tetragonal Al$_{8}$Ti in I4/mmm by r²SCAN -> atomic volume 15.9 A^3/atom
cubic MgBa$_{2}$SbO$_{6}$ in Fm$\bar{3}$m, O$_{i}^{0}$ defect, 30-atom simulation cell by HSE06 -> N(E) within ~0.4 eV of E$_{F}$ 0.428 states/eV per atom